First-principles data

With r2SCAN, we obtain for monoclinic La$_8$P$_4$Se$_2$S (C2/m) (-1.6% uniaxial deformation along [010]) a maximum distance from La to its first-shell neighbors of 3.049 Å and an average lateral strain of 0.239 %.

Calculations on monoclinic Bi$_2$SSe$_2$ (C2/m) with PET-MAD-S 1.6 (machine-learned potential) yield a cell volume per atom of 30.0 Å³ per atom.

Calculations on monoclinic Cu$_4$Ni$_2$SiGeO$_{10}$ (Cm) (+0.75% uniaxial deformation along [001]) with PBEsol (remark: doubtful) yield a ΔE vs. the undeformed cell of 0.362 meV atom⁻¹ and an axial stress under uniaxial loading (tensile positive) of 1.318 GPa.

Calculations on triclinic Na$_3$BrI$_2$ (P1) (P1 configuration, 50% heteroatomic pairs) with HSE06 yield a calculated energy band gap of 4.66 eV.